First-principles data

Formula  System  Method  Remark  Direct MPE hole capture cross section at 300 K (initial charge -1) [cm²]  Direct MPE hole capture cross section at 150 K (initial charge -1) [cm²]  Direct MPE hole capture cross section at 450 K (initial charge -1) [cm²]  Hole capture coefficient Cp at 300 K by direct multiphonon capture, initial charge state -1 [cm³/s]  Activation energy of the hole capture cross section near 300 K for charge state -1 [eV]
4H-SiC  complex of a missing Si atom and a S atom occupying a C lattice site, hk pair with h on the C sublattice and k on the Si sublattice, net magnetic moment 2 μB when the charge is 0 and 1 μB when it is -1  HSE06 + one-dimensional multiphonon theory  the spin is unsure; the carrier moves to other atoms on the way, and a lower barrier may exist; from an extrapolated curve; other routes probably dominate; such values missed their lab check badly, and real capture can be far faster  1.4e-23  2e-23  1.8e-23  1.2e-16  0.00